Simulation summary

| Formula | Case | Method | Remark | Result |
|---|---|---|---|---|
| InGaZnO4 in the amorphous phase | O atom (bonded to 1 In and 3 Zn at 1.93 to 2.36 Å), defect-free, quenched sample 8 | r2SCAN | such values missed their lab check; a learned potential made the glass | ¹⁷O C_Q 1.85 MHz; η_Q 0.76 |
| amorphous 4:2:3 indium-gallium-zinc oxide | O atom (bonded to 1 Ga and 2 Zn; to 1 In, 1 Ga and 2 Zn without the defect; 3.68 Å from the defect) at interstitial H (charge +1; as a hydroxyl; nearest metals Zn at 2.3 Å, Zn at 2.4 Å, Zn at 2.8 Å, In at 2.9 Å and Zn at 2.9 Å) | r2SCAN | such values missed their lab check; a learned potential made the glass | ¹⁷O C_Q 4.63 MHz; η_Q 0.65 |
| amorphous In-Ga-Zn oxide (In:Ga:Zn = 2:1:1) | O atom (neighbours Ga at 1.85 Å (which has 4 O), Zn at 1.90 Å (4 O), In at 2.22 Å (4 O), In at 2.32 Å (6 O); 3.49 Å from the defect) at an O vacancy holding one H (charge +1; as H on metal; the missing O was bonded to 1 In and 2 Ga; nearest metals In at 1.9 Å, Ga at 2.4 Å, Ga at 2.7 Å, Zn at 3.2 Å and Zn at 3.3 Å) | r2SCAN | such values missed their lab check; a learned potential made the glass; the sign means little, as η is near 1 | ¹⁷O C_Q 0.62 MHz; η_Q 0.77 |
| amorphous 3:1:2 indium-gallium-zinc oxide | O atom (bonded to 2 In and 1 Ga at 1.86 to 2.07 Å), defect-free, quenched sample 5 | HSE06 on r2SCAN geometries | such values missed their lab check; a learned potential made the glass | ¹⁷O C_Q 4.81 MHz |
| In-Ga-O in the amorphous phase (In:Ga at. ratio 2:1) | O atom (bonded to 2 In and 2 Ga; 3.59 Å from the defect) at an O vacancy holding one H (charge +1; as H on metal; the missing O was bonded to 3 In and 1 Ga; nearest metals In at 2.1 Å, Ga at 2.1 Å, In at 2.4 Å, In at 2.6 Å and In at 3.3 Å) | LAK on r2SCAN geometries | such values missed their lab check; a learned potential made the glass | ¹⁷O C_Q 3.71 MHz |
| amorphous Ga-Zn oxide (Ga:Zn = 1:5) | O atom (bonded to 3 Zn; 3.96 Å from the defect) at interstitial H (charge -1; as H on metal; nearest metals Ga at 1.6 Å, Zn at 2.0 Å, Zn at 2.8 Å, Zn at 2.9 Å and Zn at 3.1 Å) | r2SCAN | such values missed their lab check; a learned potential made the glass; usually not the lowest form at this charge; includes a lasting rearrangement of the glass | ¹⁷O C_Q 4.45 MHz; η_Q 0.53 |
| amorphous 4:1:1 indium-gallium-zinc oxide | O atom (bonded to 3 In and 1 Zn; to 2 In and 1 Zn without the defect; 3.82 Å from the defect) at an O vacancy holding one H (charge -1; as H on metal; the missing O was bonded to 3 In and 1 Zn; nearest metals Zn at 1.6 Å, In at 2.1 Å, In at 2.2 Å, In at 3.6 Å and In at 3.7 Å) | r2SCAN | such values missed their lab check; a learned potential made the glass; it may ionize in a larger cell; metals trap two of the electrons, and in HSE06 such forms are almost never as stable as charge +1; includes a lasting rearrangement of the glass | ¹⁷O C_Q -2.09 MHz; η_Q 0.41 |
| amorphous In-Zn oxide (In:Zn = 5:1) | O atom (bonded to 4 In; to 3 In without the defect; 2.35 Å from the defect) at interstitial H (charge -1; as H on metal; nearest metals In at 1.9 Å, In at 1.9 Å, In at 2.1 Å, In at 3.0 Å and In at 3.2 Å) | HSE06 on r2SCAN geometries | such values missed their lab check; a learned potential made the glass; usually not the lowest form at this charge | ¹⁷O C_Q 1.06 MHz |